First-principles data

tetragonal TaHf<sub>2</sub>N<sub>4</sub> (space group I4/mmm, no. 139) / r2SCAN, from the optical spectrum / plasma energy of the free electrons 4.48 eV
tetragonal Zr<sub>2</sub>Si (space group I4/mcm, no. 140) / r2SCAN+rVV10, from the optical spectrum / plasma energy of the free electrons 3.57 eV
cubic PdSb<sub>2</sub> (space group Fm-3m, no. 225), wavelength: 633, thickness: 10 / PBEsol, from the optical spectrum / plasma energy of the free electrons 4.93 eV
Y4Se5 (space group I4/m) / r2SCAN, from the optical spectrum / plasma energy of the free electrons 3.84 eV